First-principles data

DFT-r2SCAN gives As2BaGa2O7 (space group Pnma) an incompressibility of 33 GPa. DFT-r2SCAN predicts that LuTe2Tl (space group R-3m) has a r2SCAN-calculated ε_inf of 9.05.